When a layer of atomic F on the Mo/Si-terminated tetragonal MoSi2(110) surface (5.6 F atoms per nm²) is calculated with r²SCAN+rVV10 on rescaled rev-vdW-DF2 geometries (remark: the same calculation in rev-vdW-DF2 missed its lab check on pure metals), the average F adsorption energy referenced to gaseous HF less half a H2 molecule, negative if exothermic is -1.04 eV.
When an atomic F overlayer on Ti5Si3(0001) with mixed Si/Ti termination (10.4 F atoms per nm²) is calculated with RPBE on rescaled rev-vdW-DF2 geometries (remark: the same calculation in rev-vdW-DF2 missed its lab check on pure metals; metastable, as a structure with one of the layer's atoms under the surface lies lower), the average F adsorption energy referenced to gaseous HF less half a H2 molecule, negative if exothermic is -1.15 eV.